According to HSE06, an N vacancy near the interface of Si3N4 on Si(001) (0.3 Å into the amorphous Si3N4 from interface 1, at a site bonded to 3 Si, Fermi level at the VBM of Si, against N2 molecules) (remark: one site in one model; the defect moves or rebonds away from this site; not checked against measurements) has an E$_{f}$ (q = -1) of 3.50 eV.
At the r2SCAN level, F_i in amorphous InGaZnO$_{4}$ generated with a cooling rate of 3 K/ps (at a site where it rests at charge -1 as a fluoride ion, with F bonded to Zn at 2.05 Å, Zn at 2.20 Å, In at 2.31 Å, In at 2.51 Å, Fermi level at the conduction band minimum, against ½F2) (remark: a learned potential made the glass; not checked against measurements; one site in one model; includes a lasting rearrangement of the glass) shows an E$_{f}$ (q = -1) of -2.91 eV.
According to HSE06, N_O in amorphous In-Ga-Zn-O (In:Ga:Zn = 2:1:1) (at an O site originally bonded to In at 2.10 Å, In at 2.17 Å, In at 2.19 Å, In at 2.38 Å, Fermi level at the conduction band minimum, against ½N2 and ½O2) (remark: a learned potential made the glass; not checked against measurements, and a related check on crystals missed; one site in one model) has an E$_{f}$ (q = -1) of 3.59 eV.
According to rev-vdW-DF2, CH$_{3}$CH(C)NCHCNC(CH)CH$_{2}$ adsorbed on the Ni(111) surface (remark: this method missed its lab check) has an E$_{form}$ (ref. CH$_{4}$(g), NH$_{3}$(g), H$_{2}$(g)) of 9.83 eV.
According to rev-vdW-DF2, AlH(CH$_{3}$)$_{2}$Cl/CoAl(110) with mixed Al/Co termination (remark: this method missed its lab check; some starts fell apart, so it may be short-lived) has a formation energy relative to Al(s), CH$_{4}$(g), HCl(g) and H$_{2}$(g) of -1.76 eV.
According to HSE06, N on O's site in amorphous In-Ga-Zn oxide (In:Ga:Zn = 3:2:1) (at an O site originally bonded to Ga at 1.86 Å, Ga at 1.95 Å, In at 2.15 Å, Fermi level at the conduction band minimum, against ½N2 and ½O2) (remark: a learned potential made the glass; not checked against measurements, and a related check on crystals missed; one site in one model) has an E$_{f}$ (q = +1) of 5.08 eV and an E$_{f}$ (q = -1) of 3.84 eV.
At the rev-vdW-DF2 level, CH$_{3}$CH$_{2}$C(C)O adsorbed on the Ru(10-15) surface (remark: this method missed its lab check) shows an E$_{form}$ (ref. CH$_{4}$(g), H$_{2}$O(g), H$_{2}$(g)) of 2.16 eV.
At the RPBE//rev-vdW-DF2 level, CHC adsorbed on the Si-terminated (112) surface of tetragonal MoSi$_{2}$ (remark: the same calculation in rev-vdW-DF2 missed its lab check) shows an energy of formation from CH$_{4}$(g) and H$_{2}$(g) of 3.11 eV.
According to optB88-vdW//rev-vdW-DF2, Ni(CH3C(O)CHC(CH2)O)(acac) adsorbed on Si-terminated NiSi2(111) (acac: acetylacetonate) (remark: the same calculation in rev-vdW-DF2 missed its lab check; some starts fell apart, so it may be short-lived) has a formation energy relative to Ni(s), CH$_{4}$(g), H$_{2}$O(g) and H$_{2}$(g) of 8.05 eV.
According to rev-vdW-DF2, Mo((CH3)3CN)(N(CH3)2)2 adsorbed on Mo(110) precovered with 9.1 O per nm² (1.75 nm² cell) (remark: this method missed its lab check on clean surfaces) has a formation energy relative to Mo(s), CH$_{4}$(g), NH$_{3}$(g) and H$_{2}$(g) of 4.18 eV and a ΔE$_{ads}$ relative to the clean surface (positive = weaker adsorption) of 0.71 eV.
According to optB88-vdW//rev-vdW-DF2, SiI$_{3}$ adsorbed on Ru/Si-terminated CsCl-type RuSi(110) (remark: the same calculation in rev-vdW-DF2 missed its lab check) has an E$_{form}$ (ref. HI(g), SiH$_{4}$(g), H$_{2}$(g)) of -4.44 eV.
According to r2SCAN, F_O in amorphous In-Ga-Zn-O (In:Ga:Zn = 4:1:1) (at an O site originally bonded to Ga at 2.07 Å, In at 2.18 Å, In at 2.19 Å, In at 2.20 Å, Fermi level at the conduction band minimum, against ½F2 and ½O2) (remark: a learned potential made the glass; not checked against measurements; one site in one model) has an E$_{f}$ (q = +1) of -1.69 eV.